Task: estimate the SOGGA result for the point defect B_N (next to 4 Hf and 2 Zr) in tetragonal ordered Hf0.5Zr0.25Ti0.25N (space group P4/mmm, No. 123) (1-in-16 replacement) (remark: doubtful: it includes the strain energy of another functional's geometry).
Answer: substitution energy E_sub 3.0 eV

Task: estimate the r2SCAN+SOC result for Zr substituting for Sc in ScTiNi (space group Pnma) (1 in 8) (remark: doubtful: it includes the strain energy of another functional's geometry).
Answer: substitution energy E_sub 0.2 eV

Q: What does PET-OMat-S (machine-learned potential) give for the point defect Ag_Zn (site 3 of 3) in tetragonal Ca2Zn4Ga3Si (space group P-4m2, No. 115) (1-in-12 replacement)?
A: The substitution energy E_sub is 0.1 eV.

Task: estimate the MACE-MPA-0 (machine-learned potential) result for the point defect I_S in cubic SnS2 (space group Fd-3m, No. 227) (1-in-32 replacement).
Answer: substitution energy E_sub 0.3 eV

Task: estimate the DFT-PBEsol result for Rb substituting for K (next to 6 Bi and 8 K) in K5AuBi2 (space group R-3m) (1 in 20).
Answer: substitution energy E_sub 0.0 eV

Q: What does DFT-HSE06 give for Tl substituting for Ga in Ti2GaC MAX phase (space group P63/mmc) (1 in 8)?
A: The substitution energy E_sub is 0.9 eV.

Q: What does MACE-MPA-0+D3(BJ) (machine-learned potential) give for the point defect Y_Ba in triclinic Ba2LaRuO6 (space group P-1, No. 2) (1-in-6 replacement) (remark: not the ground state)?
A: The substitution energy E_sub is -0.9 eV.

Q: What does DFT-PBEsol give for the point defect Cd_Cu in cubic Cu3AsS4 (space group P-43m, No. 215) (1-in-12 replacement)?
A: The substitution energy E_sub is -0.1 eV.

Task: estimate the DFT-PBEsol result for the point defect O_B in CrB-type NbB (1-in-14 replacement).
Answer: substitution energy E_sub 0.0 eV

Task: estimate the MACE-MPA-0 (machine-learned potential) result for the point defect Ni_Zn in hexagonal CaZn2Ga3 (space group P6/mmm, No. 191) (1-in-12 replacement).
Answer: substitution energy E_sub -0.6 eV

Task: estimate the r2SCAN+SOC result for Nb substituting for Mo in MoNi2Si3 (space group R3m) (1 in 4).
Answer: substitution energy E_sub -1.0 eV

Q: What does mBEEF give for the point defect Cu_Ta in orthorhombic LaTaO4 (1-in-4 replacement) (remark: doubtful: it includes the strain energy of another functional's geometry)?
A: The substitution energy E_sub is 12.1 eV.

Task: estimate the DFT-HSE06 result for Hf substituting for Ca in CaMg2Au2 (space group I4/mmm) (1 in 5).
Answer: substitution energy E_sub 1.8 eV

Q: What does SevenNet-l3i5+D3(BJ) (machine-learned potential) give for the point defect Ca_Te (6-fold site) in beta-As2Te3 (space group R-3m, No. 166) (1-in-21 replacement)?
A: The substitution energy E_sub is -1.2 eV.

Task: estimate the r2SCAN+D3(BJ) result for the point defect I_S (site 2 of 3) in monoclinic ZrS3 (space group P2_1/m, No. 11) (1-in-24 replacement).
Answer: substitution energy E_sub 0.9 eV

Q: What does N12 give for the point defect Fe_Hg in orthorhombic Cu2HgSiSe4 (space group Pmn2_1, No. 31) (1-in-4 replacement) (remark: doubtful: it includes the strain energy of another functional's geometry)?
A: The substitution energy E_sub is 0.7 eV.

Task: estimate the BEEF-vdW result for Sc substituting for Y (next to 12 Cu, 1 Ga and 3 Y) in Y3Cu8Ga (space group Cm) (1 in 9) (remark: doubtful: it includes the strain energy of another functional's geometry).
Answer: substitution energy E_sub 0.1 eV

Q: What does DFT-PBEsol give for the point defect Ag_Ni in monoclinic Ti3NiGe2Si2 (space group Pm, No. 6) (1-in-4 replacement)?
A: The substitution energy E_sub is 1.4 eV.

Q: What does DFT-r2SCAN give for the point defect Rh_Co in cubic MnCo2Al (space group Fm-3m, No. 225) (1-in-16 replacement)?
A: The substitution energy E_sub is -0.8 eV.

Task: estimate the DFT-PBEsol result for the point defect Br_Ge in antifluorite Mg2Ge (1-in-16 replacement).
Answer: substitution energy E_sub 0.9 eV

Task: estimate the DFT-r2SCAN result for N substituting for O (site 2 of 4) in FeNbO4 (space group C2/m) (1 in 24) (remark: not the ground state).
Answer: substitution energy E_sub 4.5 eV

Task: estimate the DFT-r2SCAN result for the point defect As_Te in rhombohedral Cu3VS3Te (space group R3m, No. 160) (1-in-4 replacement).
Answer: substitution energy E_sub 1.1 eV

Q: What does DFT-r2SCAN give for the point defect Ge_Pd in tetragonal TiPd2 (space group I4/mmm, No. 139) (1-in-18 replacement)?
A: The substitution energy E_sub is -0.5 eV.

Task: estimate the mBEEF result for the point defect Ga_Si in orthorhombic ZrPdSi (space group Pnma, No. 62) (1-in-8 replacement) (remark: doubtful: it includes the strain energy of another functional's geometry).
Answer: substitution energy E_sub 0.6 eV